Computed values

crystal  symmetry  method  one-shot GW bandgap before subtracting the exciton binding energy [eV]
C16H2O6N16Se18S2  P-1  G₀W₀@r2SCAN, before the exciton  2.53
KVO3  Pbcm  G₀W₀@r2SCAN, before the exciton  5.49
CsMg(BF4)3  R3c  G₀W₀@r2SCAN, before the exciton  13.50
ordered AgIn0.5Ga0.5Se2  I-4  G₀W₀@r2SCAN, before the exciton  1.20
Rb4NaGeO3(NH)(NH2)  P-1  G₀W₀@r2SCAN, before the exciton  4.44
Rb3LuNb2O8  P-3m1  G₀W₀@r2SCAN, before the exciton  6.87
MgAlBO4  Pnma  G₀W₀@r2SCAN, before the exciton  9.99
MgBO2F  Pca21  G₀W₀@r2SCAN, before the exciton  9.82
rhombohedral LaAlO3  -  G₀W₀@r2SCAN, before the exciton  6.31
SrCdHf2O6  Cmcm  G₀W₀@r2SCAN, before the exciton  5.11
K2NiF4-type Ca2GeO4  -  G₀W₀@r2SCAN, before the exciton  5.86
RbBeNbO4  Pna21  G₀W₀@r2SCAN, before the exciton  7.06
HgBeS2  I-42d  G₀W₀@r2SCAN, before the exciton  2.82
Cs3Sb2Br9  P-3m1  G₀W₀@r2SCAN, before the exciton  3.14
beta-Li3PO4  Pmn21  G₀W₀@r2SCAN, before the exciton  9.90
rhombohedral perovskite CsGeBr3  -  G₀W₀@r2SCAN, before the exciton  2.20
Cs2Mg3Te4  Ibam  G₀W₀@r2SCAN, before the exciton  4.28
Be2AlPN4  I-42m  G₀W₀@r2SCAN, before the exciton  5.69
orthorhombic LiInSe2  -  G₀W₀@r2SCAN, before the exciton  3.15
SrSiF6·2H2O  C2/m  G₀W₀@r2SCAN, before the exciton  10.70
C6O3N6  P21  G₀W₀@r2SCAN, before the exciton  5.59
MgB4O7  Cmcm  G₀W₀@r2SCAN, before the exciton  10.40
BaZrSe3  Pnma  G₀W₀@r2SCAN, before the exciton  1.63
SrLa2WO7  P21/c  G₀W₀@r2SCAN, before the exciton  5.12
Rb2B4O7  P-1  G₀W₀@r2SCAN, before the exciton  7.94